{"formula": "wurtzite AlN co-doped with Zn (16.7% of cation sites) and Hf (16.7% of cation sites)", "case": "(0001) film at -2% biaxial strain, one quasi-random Al32Zn8Hf8N48 cell, uniform polarization reversal through the layered hexagonal structure", "xc": "r2SCAN+rVV10", "mean travel of the anions relative to the cations [Å]": 1.247, "effective charge of an anion over its travel [e]": -2.91}
{"formula": "wurtzite GaN co-doped with Mg (8.33% of cation sites) and Si (8.33% of cation sites)", "case": "(0001) film at +2% biaxial strain, one quasi-random Ga40Mg4Si4N48 cell, uniform polarization reversal through the layered hexagonal structure", "xc": "r2SCAN+rVV10", "mean travel of the anions relative to the cations [Å]": 1.205, "effective charge of an anion over its travel [e]": -3.05}
{"formula": "12.5 cat% Al-doped polar orthorhombic ZrO₂ (Pca21) with charge-compensating vacancies on 3.12% of the oxygen sites and dopants sequentially filling neighboring cation layers perpendicular to the c axis", "case": "stress-free, Zr28Al4O62 cell, uniform polarization reversal with oxygen crossing the cation planes, through Pbcm", "xc": "r2SCAN+rVV10", "remark": "the polar phase is strongly distorted", "mean travel of the anions relative to the cations [Å]": 0.821, "effective charge of an anion over its travel [e]": -1.97}
{"formula": "Sr- and W-codoped o-ZrO₂ (Pca2₁), Sr at 3.12% and W at 3.12% of the cation sublattice", "case": "stress-free, one quasi-random Zr30SrWO64 cell, uniform polarization reversal with the polar and spacer layers swapping roles", "xc": "r2SCAN+rVV10", "mean travel of the anions relative to the cations [Å]": 0.568, "effective charge of an anion over its travel [e]": -1.97}
{"formula": "polar orthorhombic (Pca21) HfO₂ with Mg on 6.25% of the cation sites and compensating vacancies on 3.12% of the O sites", "case": "(111) film at +2% biaxial strain, one quasi-random Hf30Mg2O62 cell, uniform polarization reversal with oxygen crossing the cation planes, through Pbcm", "xc": "r2SCAN+rVV10", "mean travel of the anions relative to the cations [Å]": 0.780, "effective charge of an anion over its travel [e]": -2.01}
{"formula": "La- and V-codoped o-ZrO₂ (Pca2₁), La at 3.12% and V at 3.12% of the cation sublattice", "case": "stress-free, one quasi-random Zr30LaVO64 cell, uniform polarization reversal through the tetragonal structure", "xc": "r2SCAN+rVV10", "mean travel of the anions relative to the cations [Å]": 0.519, "effective charge of an anion over its travel [e]": -1.95}
{"formula": "wurtzite GaN with Mg on 12.5% of the cation sites and Mo on 4.17% of the cation sites", "case": "stress-free, one quasi-random Ga40Mg6Mo2N48 cell, uniform polarization reversal through the layered hexagonal structure", "xc": "r2SCAN+rVV10", "mean travel of the anions relative to the cations [Å]": 1.254, "effective charge of an anion over its travel [e]": -3.00}
{"formula": "Ge- and Ce-codoped o-Hf₀.₅Zr₀.₅O₂ (Pca2₁), Ge at 3.12% and Ce at 3.12% of the cation sublattice", "case": "stress-free, one quasi-random Hf15Zr15GeCeO64 cell, uniform polarization reversal through the tetragonal structure", "xc": "r2SCAN+rVV10", "mean travel of the anions relative to the cations [Å]": 0.524, "effective charge of an anion over its travel [e]": -1.94}
{"formula": "wurtzite AlN co-doped with Ca (16.7% of cation sites) and Hf (16.7% of cation sites)", "case": "(0001) film at -1% biaxial strain, one quasi-random Al32Ca8Hf8N48 cell, uniform polarization reversal through the layered hexagonal structure", "xc": "r2SCAN+rVV10", "mean travel of the anions relative to the cations [Å]": 1.180, "effective charge of an anion over its travel [e]": -2.99}
{"formula": "polar orthorhombic (Pca21) HfO₂ with Tm on 6.25% of the cation sites and compensating vacancies on 1.56% of the O sites", "case": "stress-free, one quasi-random Hf30Tm2O63 cell, uniform polarization reversal through the tetragonal structure", "xc": "r2SCAN+rVV10", "remark": "the tetragonal structure is distorted", "mean travel of the anions relative to the cations [Å]": 0.540, "effective charge of an anion over its travel [e]": -1.95}